Relaxed structures from a DFT study of these cases:
- bis(ethylbenzene)molybdenum adsorbed on dried amorphous SiO2, with strained, exposed Si and 1.4 free OH per nm²
- the reaction Mo(PhEt)2 → Mo(PhEt)* + PhEt (with further changes of bonds; Mo(PhEt)2 = bis(ethylbenzene)molybdenum) on dried amorphous SiO2, with strained, exposed Si and 1.4 free OH per nm²
- the reaction O-H* + Mo(PhEt)2 → O-Mo(PhEt)(PhEt·H)* (Mo(PhEt)2 = bis(ethylbenzene)molybdenum) on dried amorphous SiO2, with strained, exposed Si and 1.4 free OH per nm²

They can include metastable forms and reference structures, such as a clean host or a free molecule. Learned potentials proposed many of the starting structures, and made any amorphous part.

A slab (C16H28MoO58Si29, net moment 2 μB), relaxed in r2SCAN+rVV10 with the first 34 atoms held:
132
Lattice="12.0481 0 0 -0.1842 12.0409 0 0 0 32.5" pbc="T T F"
H 6.495 8.504 6
H 1.397 2.37 6.221
H 5.891 4.253 6.189
H 11.44 11.547 6.236
O 0.269 11.59 6.618
O 0.771 2.226 6.933
O 8.161 3.645 7.092
H 10.634 4.226 7.212
Si 6.606 3.958 7.436
Si 6.571 8.685 7.449
Si 0.771 0.764 7.654
O 7.192 10.182 7.744
H 2.94 4.14 7.884
Si 9.444 3.98 8.027
O 5.941 2.668 8.148
O 7.549 7.546 8.092
O 5.076 8.57 8.086
O 2.237 0.405 8.21
O 6.488 5.182 8.481
O 9.145 0.083 8.704
O 11.695 0.874 8.784
O 9.067 5.368 8.81
O 3.884 10.753 8.875
O 9.703 2.679 8.951
Si 7.654 6.183 8.968
Si 7.948 10.878 9
Si 3.326 0.06 9.346
Si 10.2 1.178 9.301
Si 4.285 9.267 9.312
O 8.806 9.659 9.647
O 2.968 8.441 9.835
O 6.863 11.426 10.101
O 5.329 9.28 10.562
O 2.308 11.819 10.685
Si 2.944 4.27 9.356
O 2.982 5.87 9.484
O 4.483 1.149 9.654
Si 5.348 2.516 9.662
O 4.319 3.706 9.999
O 1.718 3.599 10.217
O 7.376 6.407 10.548
Si 2.858 7.019 10.583
O 6.529 2.641 10.781
O 10.362 1.038 10.882
Si 9.222 9.529 11.23
O 1.435 6.775 11.326
O 4.161 7.031 11.569
O 9.087 3.176 11.684
O 9.068 8.001 11.689
O 10.668 10.09 11.673
Si 7.085 11.544 11.681
Si 1.32 3.266 11.771
O 11.762 3.062 11.91
Si 5.023 8.381 11.904
Si 10.384 2.216 11.995
Si 7.626 2.517 11.975
Si 7.749 7.097 11.958
O 7.954 0.916 12.069
O 8.128 10.384 12.051
Si 2.058 0.246 12.185
O 2.074 1.889 12.235
O 6.472 7.979 12.462
O 5.783 11.535 12.634
O 0.367 11.825 12.565
O 1.756 4.564 12.689
Si 1.266 6.133 12.815
O 4.126 9.248 12.913
Si 11.395 10.645 13.025
O 8.081 6.127 13.195
O 2.888 11.606 13.274
O 10.186 1.438 13.38
O 7.175 2.969 13.447
O 11.844 6.125 13.491
O 0.271 9.424 13.578
O 2.066 7.258 13.702
Si 3.604 10.32 13.992
O 10.266 11.168 14.124
Si 9.282 0.327 14.226
H 5.028 3.655 14.243
H 3.031 2.36 14.271
Si 6.098 11.727 14.252
Si 1.318 8.52 14.445
O 7.71 11.376 14.367
H 5.933 5.914 14.575
Si 8.375 6.581 14.755
O 9.877 7.216 14.817
O 6.097 1.152 14.885
H 7.525 8.652 14.87
O 2.504 9.534 14.927
O 4.903 10.794 14.879
Si 7.266 2.354 15.014
C 4.628 4.277 15.034
Si 11.356 6.616 14.986
H 0.766 3.044 15.221
C 5.141 5.565 15.223
O 7.367 7.775 15.233
H 1.092 1.31 15.325
O 8.684 1.471 15.268
C 2.874 2.525 15.338
O 0.362 7.756 15.53
C 1.411 2.292 15.682
C 3.421 3.886 15.658
O 8.216 5.311 15.693
H 3.505 1.771 15.821
O 11.332 5.38 16.042
H 10.457 4.972 16.106
C 4.484 6.475 16.066
H 4.887 7.473 16.182
C 2.772 4.812 16.464
Mo 6.819 4.191 16.647
C 3.303 6.093 16.675
H 1.232 2.323 16.76
H 1.812 4.564 16.903
H 2.756 6.798 17.291
H 4.58 1.197 17.725
H 6.997 1.277 17.716
H 9.104 2.643 17.738
C 6.953 2.322 17.998
H 3.629 2.654 18.009
C 8.163 3.102 18.005
C 5.72 2.893 18.32
C 4.473 2.067 18.378
C 8.104 4.426 18.541
C 5.673 4.306 18.574
H 9.012 5.015 18.588
H 4.712 4.78 18.728
C 6.881 5.021 18.857
H 6.84 6.054 19.178
C 4.191 1.612 19.812
H 3.277 1.019 19.853
H 5.011 1.003 20.197
H 4.071 2.47 20.477

A slab (C8H18MoO58Si29), relaxed in r2SCAN+rVV10 with the first 34 atoms held:
114
Lattice="12.0481 0 0 -0.1842 12.0409 0 0 0 32.5" pbc="T T F"
H 6.495 8.504 6
H 1.397 2.37 6.221
H 5.891 4.253 6.189
H 11.44 11.547 6.236
O 0.269 11.59 6.618
O 0.771 2.226 6.933
O 8.161 3.645 7.092
H 10.634 4.226 7.212
Si 6.606 3.958 7.436
Si 6.571 8.685 7.449
Si 0.771 0.764 7.654
O 7.192 10.182 7.744
H 2.94 4.14 7.884
Si 9.444 3.98 8.027
O 5.941 2.668 8.148
O 7.549 7.546 8.092
O 5.076 8.57 8.086
O 2.237 0.405 8.21
O 6.488 5.182 8.481
O 9.145 0.083 8.704
O 11.695 0.874 8.784
O 9.067 5.368 8.81
O 3.884 10.753 8.875
O 9.703 2.679 8.951
Si 7.654 6.183 8.968
Si 7.948 10.878 9
Si 3.326 0.06 9.346
Si 10.2 1.178 9.301
Si 4.285 9.267 9.312
O 8.806 9.659 9.647
O 2.968 8.441 9.835
O 6.863 11.426 10.101
O 5.329 9.28 10.562
O 2.308 11.819 10.685
Si 2.945 4.263 9.358
O 2.972 5.863 9.482
O 4.483 1.149 9.652
Si 5.35 2.514 9.663
O 4.326 3.709 9.997
O 1.727 3.582 10.224
O 7.389 6.408 10.55
Si 2.859 7.017 10.577
O 6.532 2.627 10.784
O 10.336 1.026 10.883
Si 9.235 9.533 11.223
O 1.429 6.79 11.313
O 4.165 7.023 11.557
O 10.686 10.09 11.639
O 9.077 3.162 11.695
O 9.071 8.01 11.707
Si 7.084 11.534 11.68
Si 1.32 3.255 11.779
O 11.759 3.04 11.902
Si 5.02 8.375 11.903
Si 10.376 2.202 11.999
Si 7.608 2.523 11.999
Si 7.752 7.101 11.959
O 8.158 10.403 12.046
O 7.916 0.912 12.129
Si 2.061 0.248 12.19
O 2.082 1.89 12.267
O 6.472 7.973 12.459
O 5.774 11.454 12.612
O 0.361 11.836 12.556
O 1.721 4.572 12.684
Si 1.233 6.138 12.79
O 4.103 9.221 12.911
Si 11.389 10.653 13.002
O 8.109 6.12 13.19
O 2.879 11.585 13.271
O 10.183 1.431 13.388
O 11.788 6.155 13.429
O 7.162 3.017 13.461
O 0.254 9.428 13.557
O 2.024 7.238 13.714
Si 3.581 10.294 13.992
O 10.235 11.153 14.085
Si 9.244 0.31 14.197
Si 6.08 11.672 14.225
Si 1.277 8.516 14.438
O 7.689 11.329 14.377
O 6.06 1.127 14.767
Si 8.311 6.539 14.755
H 7.717 8.713 14.882
O 2.472 9.517 14.92
O 4.882 10.765 14.874
Si 7.202 2.325 14.993
Si 11.438 6.492 15.005
O 9.871 6.819 15.063
O 8.627 1.455 15.227
O 7.46 7.841 15.198
H 3.961 2.153 15.531
O 0.295 7.766 15.507
O 7.779 5.32 15.682
H 3.297 3.749 15.852
H 11.311 4.46 15.93
O 11.842 5.258 15.975
C 3.651 2.831 16.329
H 1.667 1.97 16.496
Mo 6.831 4.131 16.752
H 5.741 1.215 17.041
C 2.52 2.194 17.139
C 4.834 3.156 17.194
C 5.801 2.173 17.538
H 2.85 1.261 17.599
H 4.209 5.195 17.621
C 4.943 4.428 17.832
H 2.18 2.861 17.934
C 6.964 2.479 18.284
H 7.754 1.751 18.39
C 5.99 4.669 18.764
C 7.072 3.756 18.902
H 6.131 5.685 19.12
H 7.94 4.012 19.492

A slab (C8H18MoO58Si29), relaxed in r2SCAN+rVV10 with the first 34 atoms held:
114
Lattice="12.0481 0 0 -0.1842 12.0409 0 0 0 32.5" pbc="T T F"
H 6.495 8.504 6
H 1.397 2.37 6.221
H 5.891 4.253 6.189
H 11.44 11.547 6.236
O 0.269 11.59 6.618
O 0.771 2.226 6.933
O 8.161 3.645 7.092
H 10.634 4.226 7.212
Si 6.606 3.958 7.436
Si 6.571 8.685 7.449
Si 0.771 0.764 7.654
O 7.192 10.182 7.744
H 2.94 4.14 7.884
Si 9.444 3.98 8.027
O 5.941 2.668 8.148
O 7.549 7.546 8.092
O 5.076 8.57 8.086
O 2.237 0.405 8.21
O 6.488 5.182 8.481
O 9.145 0.083 8.704
O 11.695 0.874 8.784
O 9.067 5.368 8.81
O 3.884 10.753 8.875
O 9.703 2.679 8.951
Si 7.654 6.183 8.968
Si 7.948 10.878 9
Si 3.326 0.06 9.346
Si 10.2 1.178 9.301
Si 4.285 9.267 9.312
O 8.806 9.659 9.647
O 2.968 8.441 9.835
O 6.863 11.426 10.101
O 5.329 9.28 10.562
O 2.308 11.819 10.685
Si 2.941 4.268 9.359
O 2.969 5.869 9.49
O 4.482 1.15 9.653
Si 5.348 2.517 9.663
O 4.321 3.71 9.994
O 1.723 3.599 10.232
O 7.356 6.424 10.539
Si 2.856 7.022 10.585
O 6.528 2.649 10.781
O 10.356 1.037 10.881
Si 9.213 9.53 11.232
O 1.432 6.803 11.331
O 4.164 7.03 11.565
O 9.082 3.178 11.687
O 9.058 7.999 11.702
O 10.657 10.099 11.657
Si 7.08 11.547 11.681
Si 1.317 3.269 11.787
O 11.758 3.058 11.904
Si 5.025 8.377 11.905
Si 10.379 2.215 11.994
Si 7.619 2.518 11.979
Si 7.748 7.083 11.951
O 8.11 10.374 12.048
O 7.95 0.918 12.058
Si 2.06 0.259 12.186
O 2.083 1.902 12.263
O 6.467 7.948 12.503
O 0.359 11.849 12.542
O 5.774 11.536 12.63
O 1.711 4.586 12.699
Si 1.225 6.153 12.81
O 4.135 9.235 12.924
Si 11.394 10.664 13.001
O 8.097 6.04 13.129
O 2.883 11.596 13.266
O 10.181 1.437 13.376
O 11.778 6.197 13.438
O 7.173 2.966 13.455
O 0.288 9.445 13.522
O 2.033 7.244 13.735
Si 3.598 10.319 13.992
O 10.269 11.167 14.108
Si 9.284 0.322 14.224
Si 6.098 11.724 14.248
O 7.709 11.387 14.343
Si 1.29 8.541 14.432
Si 8.363 6.368 14.704
H 6.719 7.871 14.701
O 6.09 1.15 14.88
O 9.791 7.124 14.865
O 2.493 9.531 14.919
O 4.903 10.787 14.872
Si 7.266 2.333 15.009
Si 11.326 6.631 14.964
O 8.686 1.465 15.263
O 7.178 7.293 15.32
H 3.849 5.144 15.359
O 0.275 7.823 15.493
O 8.438 5.006 15.592
H 10.722 4.795 16.046
O 11.475 5.393 15.996
H 4.482 2.831 16.054
H 4.44 6.54 16.246
C 4.009 5.542 16.365
H 1.983 6.29 16.617
Mo 7.102 4.213 16.686
C 5.055 3.264 16.863
C 4.986 4.669 17.089
C 2.683 5.627 17.122
H 2.212 4.646 17.201
H 6.035 1.4 17.334
C 5.94 2.441 17.605
H 2.839 6.008 18.134
C 5.755 5.175 18.182
H 5.794 6.252 18.31
C 6.846 2.995 18.542
C 6.705 4.375 18.863
H 7.574 2.378 19.046
H 7.402 4.837 19.55

A slab (C16H28MoO58Si29), relaxed in r2SCAN+rVV10 with the first 34 atoms held:
132
Lattice="12.0481 0 0 -0.1842 12.0409 0 0 0 32.5" pbc="T T F"
H 6.495 8.504 6
H 1.397 2.37 6.221
H 5.891 4.253 6.189
H 11.44 11.547 6.236
O 0.269 11.591 6.618
O 0.771 2.226 6.933
O 8.161 3.645 7.092
H 10.633 4.226 7.212
Si 6.606 3.958 7.436
Si 6.571 8.685 7.449
Si 0.771 0.764 7.654
O 7.192 10.182 7.744
H 2.94 4.14 7.884
Si 9.444 3.98 8.027
O 5.941 2.668 8.148
O 7.549 7.546 8.092
O 5.076 8.57 8.086
O 2.237 0.405 8.21
O 6.488 5.182 8.481
O 9.145 0.083 8.704
O 11.695 0.874 8.784
O 9.067 5.368 8.81
O 3.884 10.753 8.875
O 9.703 2.679 8.951
Si 7.654 6.183 8.968
Si 7.948 10.878 9.001
Si 3.326 0.06 9.347
Si 10.2 1.178 9.301
Si 4.285 9.267 9.312
O 8.806 9.659 9.647
O 2.968 8.441 9.835
O 6.863 11.426 10.101
O 5.329 9.28 10.562
O 2.308 11.819 10.685
Si 3.021 4.265 9.357
O 3.095 5.865 9.472
O 4.474 1.138 9.635
Si 5.368 2.469 9.64
O 4.39 3.689 10.026
O 1.788 3.61 10.208
O 7.351 6.431 10.538
O 6.641 2.414 10.635
Si 2.876 7.011 10.558
O 10.346 1.066 10.891
O 1.417 6.747 11.214
Si 9.178 9.515 11.237
O 9.07 3.19 11.638
O 4.14 7.047 11.593
O 10.613 10.12 11.621
O 9.045 7.986 11.725
Si 7.057 11.524 11.698
O 11.775 3.131 11.807
Si 1.342 3.295 11.751
Si 7.633 2.491 11.898
Si 5.019 8.389 11.921
Si 10.409 2.283 11.976
Si 7.735 7.066 11.969
O 8.04 10.317 12.058
Si 2.007 0.27 12.165
O 8.039 0.869 12.225
O 2.066 1.914 12.249
O 6.443 7.906 12.528
O 0.29 11.9 12.487
O 5.715 11.593 12.575
O 1.743 4.607 12.664
Si 1.192 6.158 12.712
O 4.134 9.255 12.942
Si 11.264 10.774 12.973
O 8.099 5.985 13.099
O 6.898 3.072 13.167
H 4.719 5.139 13.295
O 11.733 6.121 13.313
O 2.794 11.59 13.258
O 10.221 1.643 13.419
O 1.898 7.34 13.603
O 0.113 9.573 13.623
O 10.052 11.34 13.924
Si 9.058 0.54 14.024
Si 3.52 10.326 13.99
H 4.371 2.821 14.179
Si 5.987 11.825 14.219
C 4.58 4.965 14.353
Si 1.138 8.574 14.392
O 7.579 11.479 14.381
O 5.928 1.286 14.699
Si 8.387 5.766 14.677
Si 6.998 2.631 14.784
C 4.357 3.656 14.865
Si 11.444 6.356 14.92
H 4.65 7.042 14.934
O 2.394 9.518 14.882
O 4.8 10.872 14.856
O 8.405 1.73 14.992
O 9.839 6.365 15.069
O 8.093 4.279 15.185
H 6.824 7.341 15.205
C 4.462 6.028 15.274
O 0.144 7.739 15.399
H 1.902 1.95 15.454
O 7.296 6.611 15.617
H 11.728 4.3 15.755
O 0.06 5.18 15.816
Mo 6.061 4.601 16.03
H 4.209 1.27 16.158
C 4.082 3.401 16.238
C 2.163 1.851 16.511
C 3.671 2.039 16.71
C 4.233 5.802 16.653
H 1.847 0.861 16.846
H 1.596 2.601 17.068
H 8.066 2.862 17.196
C 4.105 4.487 17.152
H 4.303 6.63 17.348
H 6.21 0.904 17.488
H 8.257 5.309 17.543
H 3.922 1.933 17.769
C 7.346 3.366 17.831
C 7.457 4.759 18.027
H 3.944 4.31 18.205
H 7.635 0.741 18.468
C 6.593 1.079 18.502
C 6.594 2.564 18.737
C 6.773 5.356 19.115
H 5.691 11.224 19.235
H 6.871 6.422 19.282
C 5.815 0.239 19.5
H 4.758 0.513 19.52
C 5.948 3.18 19.784
C 6.035 4.579 19.972
H 6.207 0.353 20.513
H 5.383 2.589 20.494
H 5.526 5.034 20.814
